According to r²SCAN+rVV10, UFr₂Se₄ (I4/mmm, tetragonal) has a m*_DOS (electrons) of 6.4 m_e, a CB effective density of states at 300 K of 4e+20 cm^-3, an energy separation between the two lowest conduction bands of 0.00 eV, a valence-band hole effective mass of 1.0 m_e, a m*_DOS,h of 1.9 m_e and an effective density of states for holes at T = 300 K of 6.8e+19 cm^-3.

At the DFT-r2SCAN level, Ag₁₀Ge₃S₁₁ (P-1, triclinic) shows a m*_DOS (electrons) of 0.24 m_e, a CB effective density of states at 300 K of 3e+18 cm^-3, an energy separation between the two lowest conduction bands of 0.83 eV, a valence-band hole effective mass of 2.0 m_e, a m*_DOS,h of 3.5 m_e and an effective density of states for holes at T = 300 K of 1.6e+20 cm^-3.

At the DFT-r2SCAN level, La3Ga5SnO14 (P321) shows a m*_DOS (electrons) of 0.42 m_e, a CB effective density of states at 300 K of 6.9e+18 cm^-3, an energy separation between the two lowest conduction bands of 1.24 eV, a valence-band hole effective mass of 4.5 m_e, a m*_DOS,h of 7.5 m_e and an effective density of states for holes at T = 300 K of 5.2e+20 cm^-3.

At the r²SCAN+U level, CoCs₂F₆ (Fm-3m, cubic) shows a m*_DOS (electrons) of 22 m_e, a CB effective density of states at 300 K of 2.6e+21 cm^-3, an E(next same-spin CB) − E(lowest CB) of 1.11 eV, an energy separation to the opposite-spin conduction band minimum of 0.44 eV, a valence-band hole effective mass of 8.3 m_e and a m*_DOS,h of 6.7 m_e.